Calculated properties

DFT (r2SCAN) gives lanthanum cobalt gallium germanide (La<sub>2</sub>Co<sub>4</sub>GaGe<sub>3</sub>) (space group P-4m2) an absolute value of the nuclear quadrupole coupling constant of gallium of 24.8 MHz and a position of the highest-frequency peak in the gallium NQR spectrum of 12.4 MHz.